Simulation summary

Fe6Ga6Y in #71 by r²SCAN -> states at the Fermi level per eV per atom of its element (Y 4d) 0.38, states at the Fermi level per eV per atom of its element (Fe 3d) 0.51, states at the Fermi level per eV per atom of its element (Ga 4s) 0.025, states at the Fermi level per eV per atom of its element (Ga 4p) 0.27